Calculated properties

compound & space group & case & functional & remark & tin-119 hyperfine tensor eigenvalue with the smallest absolute value [MHz] & A(¹¹⁹Sn) principal value (middle in magnitude) [MHz] & largest-magnitude principal value of the ¹¹⁹Sn hyperfine tensor [MHz] \\
\hline
rutile tin(IV) oxide & P4_2/mnm & substitutional S on the O site, charge +1, spin 1/2, about C2v symmetry, nucleus: Sn with 6 O at 2.04 to 2.08 Å, 4.85 Å from the atom with the most spin, mean of 4 alike & HSE06 & this charge is never the stable one; the isotropic part lacks core polarization & 8.96 & 13.0 & 13.1 \\